Computed values

We ran optB88-vdW//rev-vdW-DF2 on the reaction Ru(acac)* + O* → Ru* + CH3C(O)2CHC(CH3)O* on Ru(10-11) (acac: acetylacetonate) (remark: the same calculation in rev-vdW-DF2 missed its lab check; close to its periodic image, so may depend on the cell's size; the saddle is only one stage's, and another may be higher; the barrier may be too low, as DFT didn't follow the whole path; DFT didn't follow the whole path; the saddle is mainly another motion than the bond's breaking) and found that its E_act vs. separately adsorbed reactants is 1.95 eV. We ran rev-vdW-DF2 on the reaction CH3* + O* → CH2* + OH* on the Mo(111) surface (remark: this method missed its lab check) and found that its E_act vs. separately adsorbed reactants is 1.06 eV.